Simulation summary

Calculations on Hf₄Al₃ (P6/mmm, hexagonal) (no spin) with DFT (r2SCAN) yield a formation energy of -0.45 eV/atom.
Calculations on Th₂GeO₂ (P3̄m1, trigonal) with DFT (r2SCAN) yield a formation energy of -2.74 eV/atom.
Calculations on K₂Mn₃Te₄ (Ibam, orthorhombic) with DFT (r2SCAN) yield a formation energy of -0.91 eV/atom.
With hybrid DFT (HSE06), we obtain for HfZrI₄ (P2₁/m, monoclinic) a formation energy of -0.95 eV/atom.
Calculations on Li₃PdZn₂ (P4/mmm, tetragonal) (no spin) with DFT (r2SCAN) yield a formation energy of -0.24 eV/atom.
With r2SCAN+rVV10, we obtain for YFeBr (P3̄m1, trigonal) (no spin) a formation energy of -0.86 eV/atom.
With DFT-PBE, we obtain for CrV(BO₃)₂ (R3̄, rhombohedral) a formation energy of -2.23 eV/atom.
Calculations on CsNp₂O₇ (Pc, monoclinic) with DFT (r2SCAN) yield a formation energy of -2.73 eV/atom.
Calculations on LuAu (Cmcm, orthorhombic) with DFT-PBE yield a formation energy of -0.87 eV/atom.
With DFT (r2SCAN), we obtain for Y₃CoAl₃Si₂ (P6̄2m, hexagonal) a formation energy of -0.72 eV/atom.
Calculations on TaIrSi (F4̄3m, cubic) with r2SCAN+rVV10 yield a formation energy of -0.81 eV/atom.
Calculations on Cs₂TeI₅Br (I4mm, tetragonal) with r2SCAN+rVV10 yield a formation energy of -1.00 eV/atom.
Calculations on ScMn₄Al₈ (I4/mmm, tetragonal) with DFT (r2SCAN) yield a formation energy of -0.27 eV/atom.
Calculations on Be₄MnN₄Cl (I4̄, tetragonal) with r2SCAN+rVV10 yield a formation energy of -0.95 eV/atom.
Calculations on FeOsO₄ (C2/m, monoclinic) with r2SCAN+U yield a formation energy of -1.41 eV/atom.
With r2SCAN+rVV10, we obtain for CsMnAuSe₂ (Cmme, orthorhombic) a formation energy of -0.95 eV/atom.
Calculations on LiRh4S8 (P-3m1) with DFT (r2SCAN) yield a formation energy of -0.58 eV/atom.
Calculations on Na₂MgMnSe₄ (P2₁/m, monoclinic) with DFT (r2SCAN) yield a formation energy of -1.09 eV/atom.
Calculations on Rb2MoF6 (P-3m1) with r2SCAN+U yield a formation energy of -3.00 eV/atom.
With DFT (r2SCAN), we obtain for Ca₂TiO₄ (P2₁, monoclinic) a formation energy of -3.27 eV/atom.
Calculations on MoOBr₂ (Immm, orthorhombic) with r2SCAN+U+rVV10 yield a formation energy of -1.16 eV/atom.
Calculations on alpha-MnTe (P63/mmc) with DFT-PBE yield a formation energy of -0.11 eV/atom. Experiment gives it a formation enthalpy of -0.568 eV/atom (298 K, vaporisation measurements).
Calculations on NaTl₂LuF₆ (C2/m, monoclinic) with hybrid DFT (HSE06) yield a formation energy of -2.98 eV/atom.
Calculations on Rb₂PdH₄ (P4₂/mnm, tetragonal) with DFT-PBE yield a formation energy of -0.29 eV/atom.